SOGGA gives PdNi6 (C2/m) a magnetic moment of 0.59 μB/atom.
HISS+SOC gives Nb16CuPt (Cmmm) (+0.8% biaxial strain in the (010) plane) a calculated band gap of 0.00 eV.
TM gives Sn2VSSe5 (P3m1) a magnetic moment of 0.11 μB/atom.
PBEsol+D3(BJ) gives CuCN (P6mm) (remark: doubtful: it relaxed to a cell whose proportions differ from the given one's by over 8%) a formation energy of 0.53 eV/atom. Measurements on CuCN (phase not stated) find a formation enthalpy of 96.2 kJ/mol (298 K).
DFT (r2SCAN) predicts that Ba3SSe2 (P-3m1) (+1% biaxial strain in the (11-20) plane) has a volume of 35.9 Å³/atom.
vdW-DF gives ordered Mg0.5Zn0.25Cd0.25O (P1) (Cm order) (remark: doubtful: it includes the strain energy of another functional's geometry) an energy relative to the C2/m order of 5.200 meV/atom.
SevenNet-0 (machine-learned potential) predicts that PrAgO3 (R-3c) has a lowest optical phonon at the zone centre (negative if imaginary) of -94.09 cm⁻¹.
DFT (r2SCAN) predicts that Ti6Fe2Co3Ir (I4mm) (remark: doubtful) has a magnetic moment of 0.29 μB/atom.